DFT results

rhombohedral NaAlSe₂ (R3̄m, no. 166) / r2SCAN / unit cell dimension a 3.749 Å / c-axis lattice parameter 20.60 Å / theoretical density 4.131 g/cc / average nearest-neighbour interatomic distance 2.677 Å
hexagonal Pd₃Ni₃Ge₂Si (P6̄2m, no. 189) / r2SCAN / unit cell dimension a 6.211 Å / c-axis lattice parameter 3.515 Å / theoretical density 9.455 g/cc / average nearest-neighbour interatomic distance 2.381 Å
hexagonal ScPdP (P6̄2m, no. 189) / r2SCAN / unit cell dimension a 6.602 Å / c-axis lattice parameter 3.777 Å / theoretical density 6.372 g/cc / average nearest-neighbour interatomic distance 2.541 Å
monoclinic LaTe₂ (C2/m, no. 12), +0.75% uniaxial strain along [100] / r2SCAN / unit cell dimension a 9.216 Å / b-axis length 5.794 Å / c-axis lattice parameter 8.548 Å / theoretical density 5.828 g/cc / average nearest-neighbour interatomic distance 3.118 Å / shortest Te–X distance (X in the first shell) 2.858 Å; vs experimental value: unstrained LaTe2 (Fe2As structure, P4/nmm): density = 6.82 g/cm³